{"formula": "amorphous InGaZnO4 with a low mass density of 5.24 g cm⁻³", "case": "O atom (bonded to 2 Ga and 1 Zn; 3.91 Å from the defect) at interstitial H (charge +1; as a hydroxyl; nearest metals Zn at 2.5 Å, In at 2.7 Å, Ga at 3.2 Å, Ga at 3.4 Å and Zn at 3.5 Å)", "xc": "r2SCAN", "remark": "not checked against measurements; a learned potential made the glass; without the cell's charged background, about 0.2 eV higher per unit of positive charge; with the core hole its sign may differ", "initial-state ΔBE(O 1s) vs. the O mean in the defect-free film [eV]": 0.45, "initial-state ΔBE(O 1s) vs. the same atom without the defect [eV]": 0.49}
{"formula": "amorphous SiO2 with 4.1 OH groups/nm²", "case": "Hf atom (in C5H5Hf; bonded to 5 C, and to 3 O of the surface) of the adsorbed product of the step O-H* + (O)2Hf(C5H5)(NMe2)* → (O)3Hf(C5H5)* + HNMe2 (earlier: HfCp(NMe2)3 binds at O-H and loses NMe2 as HNMe2, then the grafted group loses NMe2 as HNMe2 to another O-H), coverage 0.69 per nm²", "xc": "HSE06 ΔSCF on r2SCAN+rVV10 geometries", "remark": "its lab check passed, but had no case like this; one small patch, and a learned potential made the glass; the surface is metastable, as it has a lower form; its calibration, in a metal, may not carry over; the product may have lower forms; less sure for a transition metal in a compound", "Hf 4f7/2 BE (vs. E_vac of the adsorbate-free surface, one-point calibration to experiment) [eV]": 22.71}